Computed values

Within MACE-MPA-0 (machine-learned potential), the Ni-Fe compound NiFe₂ [Fm3̄m] is found to have a lowest optical phonon frequency at Γ (imaginary shown as negative) of 209.1 1/cm.

PbSiC₂ [P3m1] ((101̄0)-plane biaxial strain: -1.5%) was studied in GGA-PBE, where its lowest optical phonon frequency at Γ (imaginary shown as negative) equals 134.3 1/cm.

Within rigid-ion Morse (force field), ZrGeO4 [Cmmm] is found to have a lowest optical phonon frequency at Γ (imaginary shown as negative) of 137.6 1/cm.

Within PBE+D3(BJ), ReSSe [R3m] is found to have a lowest optical phonon frequency at Γ (imaginary shown as negative) of 159.5 1/cm.

La3AlB [Pm-3m] was studied in PET-OMat-S (machine-learned potential), where its lowest optical phonon frequency at Γ (imaginary shown as negative) equals -46.52 1/cm.

Ga5AlN6 [Cm] was studied in SevenNet-l3i5 (machine-learned potential), where its lowest optical phonon frequency at Γ (imaginary shown as negative) equals 138.8 1/cm.

Within rev-vdW-DF2, BiSbTe₃ [R3m] is found to have a lowest optical phonon frequency at Γ (imaginary shown as negative) of 43.28 1/cm.

cesium silver aluminum fluoride (Cs₂AgAlF₆) [Fm3̄m] was studied in GGA-PBEsol, where its lowest optical phonon frequency at Γ (imaginary shown as negative) equals 74.91 1/cm, its average high-frequency dielectric constant equals 2.593, its n_∞ (orientational average) equals 1.610 and its Δn (n_e − n_o) equals 0.000.

Within r²SCAN, indium gallium telluride (In₃GaTe₄) [I4̄2m] is found to have a lowest optical phonon frequency at Γ (imaginary shown as negative) of -35.64 1/cm.

Within PET-OMat-S (machine-learned potential), cadmium zinc telluride (CdZnTe₂) [P4̄m2] ((110) biaxial strain, ε_∥ = +2.4%, ε_⊥ = 0) is found to have a lowest optical phonon frequency at Γ (imaginary shown as negative) of 47.03 1/cm.

Within GGA-PBE, AgSn [Pmmn] is found to have a lowest optical phonon frequency at Γ (imaginary shown as negative) of 37.90 1/cm.

Within MACE-MPA-0 (machine-learned potential), Ge₃Se₂O₄ [C2] is found to have a lowest optical phonon frequency at Γ (imaginary shown as negative) of -81.09 1/cm.